Simulation summary

| Compound | Symmetry | Functional | Result |
|---|---|---|---|
| CaFeOSe | Cmc21 | r2SCAN meta-GGA | volumetric mass density 4.22 g/cc; formation energy with respect to competing phases 45 meV atom⁻¹; atomisation energy per atom 4.86 eV per atom |
| AgP2O6 | P2/m | r2SCAN meta-GGA | average volume per atom 15.6 Å3/atom |